Computed values

According to BEEF-vdW, tetragonal Li2InSbSe4 (100) in I-4m2 (13.9 Å thin film) has a DOS near EF (about ±0.2 eV) of 0.054 states/eV per atom. According to PBEsol, orthorhombic Ba2Zn7In in C222 (remark: doubtful: it relaxed to a cell whose proportions differ from the given one's by over 8%) has a DOS near EF (about ±0.4 eV) of 0.618 states/eV per atom. At the r2SCAN+rVV10 level, the (100) surface of Pb4SnTe5 in I4/mmm (9.1 Å film) shows an EA of 3.8 eV. According to PBEsol, orthorhombic SrAu2SnS4 (100) in I222 (12.9 Å thin film) has a specific surface energy of 0.5 J m-2. According to TASK, a neutral In-on-Mg antisite (next to 2 In and 10 Mg) in Mg7In in C2/m (32-atom cell) has a DOS near EF (about ±0.4 eV) of 0.342 states/eV per atom. At the r2SCAN level, Sn substituting for In in LaInAl in P31m (1 in 9) shows a lattice parameter a of 7.746 Å, a lattice parameter c of 4.562 Å, a mean distance between the dopant and its 4 nearest neighbours of 3.013 Å and a lattice volume change on a per-atom basis of -0.003 %. At the HSE06 level, tetragonal Y5PtTe4 (110) in I4/mmm (8.9 Å thin film) shows a DOS near EF (about ±0.2 eV) of 0.498 states/eV per atom. According to r2SCAN, a neutral Se vacancy defect (VSe) (site 2 of 3) in monoclinic PdNb2Se6 in C2/m (27-atom supercell, elemental reference states) (remark: doubtful: it includes the strain energy of another functional's geometry) has a defect formation energy of 2.1 eV.